First-principles data

Compound & Case & Theory & Remark & Bond dissociation energy at 0 K [eV] \\
\hline
unimolecular decomposition of TaCl$_4$(OH)(g) to TaCl$_3$(OH)(g) and Cl(g) & - & CCSD(T)//ωB97X-D3(BJ) & not checked against measurements & 3.82 \\
the gas-phase dissociation Ti(OMe)4(OMe2) → Ti(OMe)4 + Me2O & - & r2SCAN-D4//ωB97X-D3(BJ) & not checked against measurements & 0.37 \\
the gas-phase dissociation Mg(SiMe3)2 → Mg(SiMe3) + SiMe3 & - & ωB97M-V//ωB97X-D3(BJ) & not checked against measurements & 2.37 \\
gas-phase dissociation RhCp(vtms)(CO) → Rh(vtms)(CO) + Cp & vtms: vinyltrimethylsilane & PBE0-D3(BJ)//ωB97X-D3(BJ) & not checked against measurements & 3.45 \\
gas-phase dissociation AsCl2(OiPr) → AsCl(OiPr) + Cl & - & PBE0-D3(BJ)//ωB97X-D3(BJ) & not checked against measurements & 3.39 \\
the gas-phase dissociation GeMe3(dmp) → GeMe2(dmp) + CH3 & dmp: 3-dimethylaminopropyl & r2SCAN-D4//ωB97X-D3(BJ) & not checked against measurements & 3.10 \\
loss of the Me-amd ligand from gas-phase Pt(OH)(Me-amd) to give Pt(OH) & Me-amd: N,N'-dimethylacetamidinato & PBE0-D3(BJ)//ωB97X-D3(BJ) & not checked against measurements & 3.84 \\
gas-phase dissociation NiH(dmamp) → NiH + dmamp & dmamp: 1-dimethylamino-2-methyl-2-propoxo & B2GP-PLYP-D3(BJ)//ωB97X-D3(BJ) & not checked against measurements; spin-contaminated & 4.23 \\
gas-phase dissociation TeCl(NEt2) → TeCl + NEt2 & - & ωB97M-V//ωB97X-D3(BJ) & not checked against measurements & 1.90 \\
gas-phase dissociation Te(tBu)Cl → TeCl + tBu & - & B2GP-PLYP-D3(BJ)//ωB97X-D3(BJ) & not checked against measurements & 2.09 \\
the gas-phase dissociation SnCl2(SMe2) → SnCl(SMe2) + Cl & - & CCSD(T)//ωB97X-D3(BJ) & not checked against measurements & 4.02 \\
gas-phase dissociation Te(NH2)(NEt2) → Te(NEt2) + NH2 & - & CCSD(T)//ωB97X-D3(BJ) & not checked against measurements & 2.20 \\
Mo(CO)₄·NC5H5 → Mo(CO)₄ + NC5H5 (gas phase) & py: pyridine & ωB97M-V//ωB97X-D3(BJ) & not checked against measurements & 1.38 \\
gas-phase dissociation SeMe(tBu) → SeMe + tBu & - & r2SCAN-D4//ωB97X-D3(BJ) & not checked against measurements & 2.21 \\
the gas-phase dissociation SeCl(OtBu) → SeCl + OtBu & - & B2GP-PLYP-D3(BJ)//ωB97X-D3(BJ) & not checked against measurements & 2.45 \\
gas-phase dissociation Y(NH2)(OiPr)2 → Y(OiPr)2 + NH2 & - & r2SCAN-D4//ωB97X-D3(BJ) & not checked against measurements & 3.81 \\
the gas-phase dissociation TiPh(OMe)3 → Ti(OMe)3 + Ph & - & r2SCAN-D4//ωB97X-D3(BJ) & not checked against measurements & 2.85 \\
the gas-phase dissociation GeMe3(SMe) → GeMe3 + SMe & - & CCSD(T)//ωB97X-D3(BJ) & not checked against measurements & 3.44 \\
gas-phase dissociation PMe2(NEtMe) → PMe(NEtMe) + CH3 & - & ωB97M-V//ωB97X-D3(BJ) & not checked against measurements & 2.99 \\